Simulation summary

DFT (PBEsol) gives Tl$_{2}$TiCl$_{2}$Br$_{4}$ in C2/m, #12 (remark: without LO-TO splitting) a highest optical phonon frequency at Γ of 347 cm^-1.
hybrid DFT (HSE06) predicts that Ir$_{4}$NbSn$_{7}$ in Immm, #71 (dopants close together) (remark: doubtful: it includes the strain energy of another functional's geometry) has a pair association energy (negative favors association) of 0.195 eV.
PET-OMAD-S (machine-learned potential) gives Zr$_{2}$Ru$_{3}$PdSi$_{3}$ in Amm2, #38 an incompressibility of 199 GPa.
hybrid DFT (HSE06) gives Cu substituting for Ni (9-fold site) in MgScNi in P31m (1 in 9) an energy of substitution of 0.3 eV.
mTASK gives the (010) surface plane of BaIn$_{4}$Sb$_{2}$ in C2/m, #12 (thickness t = 12.7 Å) a work function of 3.4 eV.
PET-OMAD-S (machine-learned potential) gives the (010) surface plane of Mg$_{5}$Rh$_{6}$Bi in Cmmm, #65 (thickness t = 19.8 Å) a surface energy of 1.7 J/m^2.
MACE-MPA-0 (machine-learned potential) predicts that Pd$_{4}$Ag$_{5}$ in I4/mmm, #139 has an incompressibility of 112 GPa.
DFT (PBEsol) predicts that As substituting for Au in AuIn2 in Fm-3m (1 in 8) (remark: doubtful) has an energy of substitution of 1.0 eV.
DFT (r2SCAN) predicts that Bi substituting for Sb (next to 1 Co, 1 Rh and 2 Sb) in RhCo3Sb12 in R-3 (1 in 24) has a computed occupied-unoccupied gap of 0.192 eV.
rVV10 gives the P$_{\mathrm{Te}}$ defect (site 1 of 2) in Ta$_{2}$WSe$_{4}$Te$_{2}$ in P3m1, #156 (1 in every 8 substituted) (remark: doubtful: the cells may differ in a second way, such as a distortion that only some of them made, so their differences needn't come from the stated change) a density of states within about 0.4 eV of the Fermi energy of 0.575 states/eV per atom.
hybrid DFT (HSE06) gives ZnCd$_{4}$SeS$_{4}$ in P1, #1 a ΔE$_{f}$ of -0.8 eV/atom.
hybrid DFT (HSE06) gives the V$_{\mathrm{Sr}}^{0}$ defect (next to 12 Pt and 4 Sr) in Sr$_{3}$YPt$_{8}$ in Cm, #8 (36 atoms per supercell, pure elements as reference) (remark: doubtful: it includes the strain energy of another functional's geometry) a formation energy E$_{f}$ of 1.7 eV.
rev-vdW-DF2 predicts that Al$_{4}$Se$_{5}$S in Cm, #8 (remark: doubtful: it includes the strain energy of another functional's geometry) has a ΔE$_{f}$ of -0.9 eV/atom.
SevenNet-l3i5 (machine-learned potential) predicts that BaSrRu$_{2}$O$_{6}$ in P6$_{3}$/mmc, #194 has a ΔE$_{f}$ of -1.8 eV/atom.
DFT (r2SCAN) predicts that the V$_{\mathrm{Pd}}^{0}$ defect (site 3 of 3) in Pd$_{5}$Ag in P4/mmm, #123 (Pd-rich environment, 54 atoms per supercell) has a formation energy E$_{f}$ of 1.3 eV.
SevenNet-l3i5 (machine-learned potential) gives the (100) surface plane of D022 TaNi$_{3}$ (thickness t = 3.6 Å) a surface energy of 1.9 J/m^2.